Simulation summary

When solid Al(C2H6Se)Cl3 (C2H6Se has SMILES C[Se]C) (molecular crystal, space group Pbcm, 4 formula units per primitive cell) is calculated with r²SCAN-D4//rev-vdW-DF2 (remark: the same calculation in rev-vdW-DF2 missed its lab check on differences between like compounds), the static sublimation energy (no vibrations) is 88.1 kJ/mol, the sublimation enthalpy at 298 K is 82.5 kJ/mol and the D4 dispersion part of the static sublimation energy is 40.5 kJ/mol.